DFT results

1. AlCuIrZr (F-43m): DFT-LDA (remark: doubtful: it includes the strain energy of another functional's geometry) ΔEf -0.64 eV/atom
2. HgLiTe2Tl(110) (C2/m), 8.6 Å thick: r2SCAN meta-GGA electron affinity χ 3.64 eV
3. Co3Fe3Ni(110) (I4mm), 6.9 Å thick: EAM (force field) surface energy per unit area 1.82 J m⁻²
4. CsKNaP(10-10) (P-3m1), 13.5 Å thick: PBEsol+D3(BJ) (remark: doubtful: it includes the strain energy of another functional's geometry) surface energy per unit area 0.62 J m⁻²
5. Al8MoPt4TaTi2 (Fmm2): MACE-MPA-0 (machine-learned potential) maximum phonon frequency at Γ (simulation cell) 317.2 cm⁻¹
6. BiBrMnSe2, slab cut parallel to the (001) plane, thickness ~13 Å, In replacing the outermost Bi atoms: PBEsol+DMFT maximum dynamically screened moment of a d shell in the paramagnetic state 4.712 μB, largest equal-time local magnetic moment of any d shell 4.745 μB
7. O3SiSr(010) (Pna21), 22.5 Å thick: optB86b-vdW (remark: doubtful: it includes the strain energy of another functional's geometry) surface energy per unit area 0.69 J m⁻²
8. chalcopyrite CdSiAs2 (I-42d), Sn substituting for Cd, 1 in 8: HSE06 hybrid DFT (remark: doubtful) total magnetization of the cell 0.000 μB
9. Ca4In3 (R-3), (10-10) surface, 8.3 Å film: DFT-LDA mean density of states in a window of roughly ±0.2 eV centred on EF 0.705 states/eV per atom
10. GaAl2As3 (Pmn21), (100) surface, 12.1 Å film: HSE06 hybrid DFT calculated energy band gap 1.64 eV
11. As2CdSr2(100) (Cmc21), 4.4 Å thick: r2SCAN meta-GGA calculated min. direct gap 0.594 eV
12. IS2SbSr(010) (P21/m), 7.9 Å thick: HISS electron affinity χ 2.79 eV